Simulation summary

K2Ba2SbBi (P4mm, No. 99); PBEsol; volume: 48.4 A^3/atom
GeClBr (C2/m, No. 12), under an applied pressure of 4 GPa; HSE06; computed lowest direct band-gap energy E_dir: 2.928 eV
SnPt3Te8 (P2/m); r2SCAN; D(E) averaged from about 0.4 eV below to about 0.4 eV above E_F: 0.314 states/eV per atom
BaPb2Te3 (P-3m1, No. 164), -1% equibiaxial strain in (0001); GW (G₀W₀@HSE06); computed lowest direct band-gap energy E_dir: 2.009 eV; median energy of optical excitations: 3.603 eV
CuAuSn8 (C222, No. 21), +0.8% equibiaxial strain in (010); PBEsol (remark: doubtful); D(E) averaged from about 0.2 eV below to about 0.2 eV above E_F: 0.458 states/eV per atom
CuGeSbSe (R3m, No. 160), at the lattice parameters of CuGeAsSe; r2SCAN; average distance from each atom to its closest neighbor: 2.362 Å; avg. NN distance at the Sb site (4 neighbors): 2.548 Å
Ir3Au5 (P4/mmm); HSE06; D(E) averaged from about 0.2 eV below to about 0.2 eV above E_F: 0.589 states/eV per atom
CsInHgSe2 (Cmme, No. 67); GAM (remark: doubtful: it includes the strain energy of another functional's geometry); formation enthalpy: -0.25 eV/atom